{"compound": "beta-Si3N4", "space_group": "P63/m", "system": "K on Si's site", "method": "DD-RSH-CAM", "nearest-neighbor K-N distance (charge state +1) [Å]": 2.48, "K displacement from the ideal lattice site, charge state +1 [Å]": 2.38, "nearest-neighbor K-N distance (charge state 0) [Å]": 2.48, "K displacement from the ideal lattice site, charge state 0 [Å]": 2.35}